Computed values

r²SCAN+D3(BJ) predicts that BaBi2O4 in C2/m (at 3 GPa) has a distance from Bi to its farthest first-shell neighbor of 2.305 Å and a (V − V0)/V0 of -8.211 %.
r2SCAN gives monoclinic Sr2AuBiO6 in C2/m (under biaxial strain of -0.8% in the (010) plane) a distance from Bi to its farthest first-shell neighbor of 2.156 Å and a strain along the (010) plane normal of 0.773 %.